cubic Li₃Bi₃Te₂O₁₂ (space group Ia3̄d, #230)
functional: PBEsol
D_calc: 7.32 g/cm3
E_hull (compound itself excluded from the hull): -30 meV/atom

hexagonal RbCdAs (space group P6₃/mmc, #194)
functional: r²SCAN
D_calc: 4.67 g/cm3
E_hull (compound itself excluded from the hull): 13 meV/atom
energy of cohesion: 2.09 eV/atom